- ScMgZn₂ in #194: r2SCAN reflectance (450 nm) 44 %, reflectance (550 nm) 51 %, reflectance (633 nm) 53 %, reflectance (650 nm) 53 %
- SrIn₄Sn₄ in #137: r2SCAN reflectance (450 nm) 73 %, reflectance (550 nm) 77 %, reflectance (633 nm) 77 %, reflectance (650 nm) 76 %
- In2Ga9Al in P4/mmm: r2SCAN reflectance (450 nm) 89 %, reflectance (550 nm) 89 %, reflectance (633 nm) 89 %, reflectance (650 nm) 88 %
- ZrNiZnAl in F-43m: r2SCAN reflectance (450 nm) 48 %, reflectance (550 nm) 40 %, reflectance (633 nm) 47 %, reflectance (650 nm) 48 %
- Y₂RhIrAl in #44: r2SCAN reflectance (450 nm) 44 %, reflectance (550 nm) 44 %, reflectance (633 nm) 51 %, reflectance (650 nm) 52 %
- CaHfSb in #129: r²SCAN+rVV10 reflectance (450 nm) 38 %, reflectance (550 nm) 30 %, reflectance (633 nm) 44 %, reflectance (650 nm) 46 %
- ordered Hf₀.₂₅Ti₀.₇₅C in #221: r2SCAN reflectance (450 nm) 45 %, reflectance (550 nm) 46 %, reflectance (633 nm) 47 %, reflectance (650 nm) 47 %
- Ti₅FeZn₄ in #123: r2SCAN reflectance (450 nm) 49 %, reflectance (550 nm) 53 %, reflectance (633 nm) 55 %, reflectance (650 nm) 55 %
- Mg₂RuGa₆ in #164: r2SCAN reflectance (450 nm) 61 %, reflectance (550 nm) 56 %, reflectance (633 nm) 57 %, reflectance (650 nm) 58 %
- ScMo2B2 in P4/mbm: r2SCAN reflectance (450 nm) 52 %, reflectance (550 nm) 55 %, reflectance (633 nm) 55 %, reflectance (650 nm) 55 %
- Mg₂Ir₂Sn in #15: r2SCAN reflectance (450 nm) 45 %, reflectance (550 nm) 47 %, reflectance (633 nm) 49 %, reflectance (650 nm) 50 %
- Ti₂CuZn in #123: r2SCAN reflectance (450 nm) 48 %, reflectance (550 nm) 49 %, reflectance (633 nm) 46 %, reflectance (650 nm) 46 %